## rock-salt VC in Fm-3m, +1.12% shear strain between [110] and [001]
r2SCAN meta-GGA results
average DOS within approximately ±0.2 eV of the Fermi level: 0.541 states/eV per atom
⟨vF⟩: 4.862 10⁵ m/s
strain energy: 0.725 meV atom⁻¹
shear stress σs: 2.353 GPa

## ZrNiCuIn in F-43m
HSEsol results
theoretical energy band gap: 0.00 eV